## MgO4SnZr (Pnma, no. 62)
r2SCAN+rVV10 results
theoretical minimum direct energy gap: 0.67 eV

## ZnAl2SiN4 (Cmc21)
r2SCAN results
cell volume per atom: 10.3 Å³/atom

## AlMn3Th2 (R-3m, no. 166)
r2SCAN results
bulk modulus B0: 64 GPa

## AlS3Ti (I4_1/amd, no. 141)
r2SCAN+U+rVV10 results
formation energy: -1.38 eV/atom

## Ag2F2KN2O6Rb (Imm2, no. 44)
r2SCAN results
cell volume per atom: 15.7 Å³/atom

## AgCuFe2Se4 (I-4)
HSE06 results
theoretical minimum direct energy gap: 1.51 eV
bandgap calculated with spin–orbit coupling (SOC): 1.42 eV
density: 5.37 g/cm³
energy relative to competing phases: 22 meV atom⁻¹

## CaCuNiTe3 (P3, no. 143)
r2SCAN results
remark: the magnetic order is undecided
total magnetic moment per atom: 0.02 μ_B/atom

## BiF5Sn (C2/m, no. 12)
r2SCAN+rVV10 results
cell volume per atom: 16.2 Å³/atom

## F4Rh3 (P-3, no. 147)
r2SCAN results
remark: the magnetic order is undecided
total magnetic moment per atom: 0.08 μ_B/atom

## C5Ti3W4 (R-3m, no. 166), (01-18) face
r2SCAN results
surface energy per unit area: 2.34 J/m^2

## KLaFe12O20 (F23)
r2SCAN+U, by a search for non-collinear orders results
net magnetic moment (non-collinear calculation): 0.00 μB per formula unit

## HfMoO4 (Pc, no. 7)
r2SCAN+U results
remark: the magnetic order is undecided
total magnetic moment per atom: 0.33 μ_B/atom